Simulation summary

According to DD-RSH-CAM, vanadium on the Ga site in ordered Ga0.5Al0.5Sb (P-4m2) (chemically ordered alloy) (remark: this method missed its lab check) has a highest stable charge of 0.00 e and a lowest stable charge of -1 e.

According to r2SCAN+rVV10 with HSE06 band edges, Au on the Cd site in wurtzite cadmium monosulfide (remark: a further charge may be stable; this method missed its lab check) has a highest stable charge of 0.00 e and a lowest stable charge of -1 e.

At the DD-RSH-CAM level, Re on the Zn site in ordered Mg0.5Zn0.5O (Pmc2_1) (chemically ordered alloy) shows a highest stable charge of 4 e.

According to DD-RSH-CAM, Au on the Ce site in ceria (ceric oxide) has a highest stable charge of 1 e.

At the hybrid DFT (HSE06) level, B on the Pb site in rock-salt lead monoselenide (remark: this method missed its lab check) shows a highest stable charge of 1 e and a lowest stable charge of 0.00 e.

According to hybrid DFT (HSE06), Pd on the Al site in ordered In0.125Al0.875N (Cm) (alloy with ordered site occupancy, 2a crystallographic site with 4 adjacent nitrogen atoms, 1.91 Å away on average) has a highest stable charge of 1 e and a lowest stable charge of -3 e.

According to r2SCAN+rVV10 with HSE06 band edges, Y on the Zn site in ordered Mg0.5Zn0.5Se (P-4m2) (chemically ordered alloy) (remark: this method missed its lab check) has a highest stable charge of 1 e and a lowest stable charge of 0.00 e.

At the DD-RSH-CAM level, W in an interstitial position in rutile magnesium difluoride (remark: a lower state may be missing; a further charge may be stable; the carriers may be the host's own; a charge may not be stable; this method missed its lab check) shows a highest stable charge of 6 e.